First-principles data

| formula | symmetry | functional | result |
|---|---|---|---|
| rhombohedral SrRhCu2Ga4 | R-3m | DFT-r2SCAN | elastic constant (C11) 163 GPa; elastic constant (C12) 69.6 GPa; elastic constant (C13) 39.6 GPa; elastic constant (C33) 127 GPa; elastic constant (C44) 40.9 GPa; elastic constant (C14) -25.2 GPa |
| monoclinic IrV5Te12 | Cm | r²SCAN+rVV10 | states at Fermi level with spin-orbit coupling 0.37 per eV per atom |
| monoclinic Au8Al2Ge | C2/m | DFT-r2SCAN | energy of formation -0.1 eV per atom |
| SrMg2Rh2B | P4/mmm | DFT-r2SCAN | electrons per atom (filled shells, Rh 4d) 8.6; band centre from the Fermi level (filled shells, Rh 4d) -2.91 eV; electrons per atom (filled shells, B 2p) 2.6; band centre from the Fermi level (filled shells, B 2p) -3.64 eV |
| tetragonal In4Sn5Bi | P4/mmm | DFT-r2SCAN | width of hyperbolic range 0.00 eV; mean interband ε2 from 800 to 2500 nm 73 |
| orthorhombic Sc3InO | Cmcm | DFT-r2SCAN | electrons per atom (filled shells, Sc 3d) 1.8; band centre from the Fermi level (filled shells, Sc 3d) -1.72 eV; electrons per atom (filled shells, In 5s) 1.2; band centre from the Fermi level (filled shells, In 5s) -6.00 eV; electrons per atom (filled shells, In 5p) 2.7; band centre from the Fermi level (filled shells, In 5p) -2.01 eV |
| tetragonal La2Pt4Ga3Ge | P-4m2 | DFT-r2SCAN | mean Bader charge (La) 1.68 e; mean Bader charge (Pt) -1.24 e; mean Bader charge (Ga) 0.47 e; mean Bader charge (Ge) 0.20 e |
| Pt5Cu3 | R-3m | DFT-r2SCAN | colour CIELAB (L*) 87; colour CIELAB (a*) 1; colour CIELAB (b*) 5; colour CIELAB (C*) 5 |
| EuYAuTe3 | Cmcm | DFT-HSE06 | calculated band gap 1.0 eV |
| Y3NiGa2 | Pnma | DFT-r2SCAN | mean Bader basin volume (Y) 18.1 Å³; mean Bader basin volume (Ni) 21.1 Å³; mean Bader basin volume (Ga) 30.8 Å³ |
| PdPt5Cu6 | P2/m | DFT-r2SCAN | interband ε2 (0.5 eV) 54; interband ε2 (0.75 eV) 42; interband ε2 (1 eV) 33; interband ε2 (1.25 eV) 29; interband ε2 (1.5 eV) 23; interband ε2 (2 eV) 16 |
| Pd5PtIn6 | Cmmm | DFT-r2SCAN | electrons per atom (filled shells, In 5p) 2.1; band centre from the Fermi level (filled shells, In 5p) -4.05 eV |